EAM (force field) run on monoclinic Co2Fe (C2/c, No. 15), uniaxial [010] strain of +2.4%, laterally clamped finished: lowest zone-center optical phonon frequency (negative if imaginary) = 119.2 1/cm